Simulation summary

Crystal  System  Theory  Remark  Result
low-cristobalite SiO₂(101) with 4.9 single silanol groups per square nanometre  reaction O-SiMe3* + O3 → O-SiMe2(OOOMe)* (oxidant's insertion; following O-H* + SiMe3(NMe2) → O-SiMe3* + HNMe2; the grafted Si is bonded to one O of the surface), 1.63 nm² slab cell  transition-state theory on rev-vdW-DF2//r2SCAN+rVV10  not checked against measurements; one determinant describes ozone poorly  log10 of the rate in s⁻¹ per unoccupied site for gas-phase reactant at 1 Torr crossing the barrier at 100 °C -9.8; log10 of the rate in s⁻¹ per unoccupied site for gas-phase reactant at 1 Torr crossing the barrier at 200 °C -7.4; log10 of the rate in s⁻¹ per unoccupied site for gas-phase reactant at 1 Torr crossing the barrier at 300 °C -5.9; log10 of the rate in s⁻¹ per unoccupied site for gas-phase reactant at 1 Torr crossing the barrier at 400 °C -4.8; log10[k(100 °C)/s⁻¹], starting from the adsorbed state -2.8; log10[k(200 °C)/s⁻¹], starting from the adsorbed state 0.1
slab of Si(111) whose top-layer atoms are each capped with one H  etch step (*Si)3Si• + PF5(g) → (*Si)3SiF + PF4(g) (the dangling bond taking F from PF5), periodic slab with a lateral area of 1.15 nm²  transition-state theory on rev-vdW-DF2//r2SCAN+rVV10  r2SCAN+rVV10 missed its lab check on barriers; semilocal DFT tends to lower or remove radicals' barriers  log10 of the forward rate per vacant site (s⁻¹) from the gas at a reactant partial pressure of 1 Torr and 25 °C -3.5; log10 of the forward rate per vacant site (s⁻¹) from the gas at a reactant partial pressure of 1 Torr and 250 °C -0.8; log10 of the forward rate per vacant site (s⁻¹) from the gas at a reactant partial pressure of 1 Torr and 600 °C 0.8; log base 10 of the per-second reaction rate constant of the adsorbed species at 25 °C 4.2; log base 10 of the per-second reaction rate constant of the adsorbed species at 250 °C 7.9